We ran PBEsol on Hg3Zn3S4Se2 [P3m1] (remark: doubtful: the gap is so narrow that the bands may be inverted) and found that its directional harmonic mean hole mass ⟨1/mh*⟩⁻¹ is 0.106 m_0.